{"compound": "tetragonal BaTe₂S", "space_group": "P4̄2₁m, No. 113", "method": "hybrid DFT (HSE06)", "theoretical least direct gap [eV]": 1.16, "theoretical band gap with spin-orbit coupling [eV]": 0.90}
{"compound": "orthorhombic Ti₂HfGe", "space_group": "Cmcm, No. 63", "method": "DFT (r2SCAN)", "elongation of the equilibrium shape": 1.01, "flatness of the equilibrium shape": 1, "mean surface energy of the equilibrium shape [J/m²]": 1.963, "formation energy of a 5 nm particle [eV per atom]": -0.281, "sphericity of the equilibrium shape": 0.93}
{"compound": "monoclinic Al₃Pd (100)", "space_group": "P2₁/m, No. 11", "method": "DFT (r2SCAN)", "work function [eV]": 4.16}
{"compound": "TiMnAs", "space_group": "P-62m", "method": "r2SCAN+rVV10", "formation energy [eV per atom]": -0.77}